Computed values

brucite Mg(OH)2 by r2SCAN+rVV10 => nearest neighbours (O–H) 0.96 Å, nearest neighbours (Mg–O) 2.09 Å
Co2Si(P2O7)2 [No. 15] by r2SCAN+U => nearest neighbours (P–O) 1.49 Å, nearest neighbours (Si–O) 1.60 Å, nearest neighbours (Co–O) 1.99 Å
CuSeO4 [No. 62] by r2SCAN => nearest neighbours (Se–O) 1.62 Å, nearest neighbours (Cu–O) 1.91 Å
Zn2Ge3O8 [No. 12] by r2SCAN => nearest neighbours (Ge–O) 1.85 Å, nearest neighbours (Zn–O) 1.95 Å
Co3(C2O4)(SeO3)2 [C2/m] by r2SCAN+U => nearest neighbours (C–O) 1.25 Å, nearest neighbours (Se–O) 1.70 Å, nearest neighbours (Co–O) 2.05 Å
fergusonite YbNbO4 by r2SCAN => nearest neighbours (Nb–O) 1.86 Å, nearest neighbours (Yb–O) 2.28 Å
PtGaO4 [No. 109] by r2SCAN => nearest neighbours (Ga–O) 1.94 Å, nearest neighbours (Pt–O) 1.95 Å
CsAg3S2 [C2/m] by r2SCAN => nearest neighbours (Ag–S) 2.46 Å, nearest neighbours (Cs–S) 3.54 Å
Ho3Tl5 [No. 63] by r2SCAN => nearest neighbours (Ho–Tl) 3.07 Å
Cs4CaMg3F12 [No. 166] by r2SCAN => nearest neighbours (Mg–F) 1.98 Å, nearest neighbours (Ca–F) 2.28 Å, nearest neighbours (Cs–F) 3.04 Å
Mg2Al4Si5O18 [Cccm] by r2SCAN => nearest neighbours (Si–O) 1.58 Å, nearest neighbours (Al–O) 1.71 Å, nearest neighbours (Mg–O) 2.10 Å
Li2O2 [No. 12] by r2SCAN => nearest neighbours (O–O) 1.51 Å, nearest neighbours (Li–O) 1.95 Å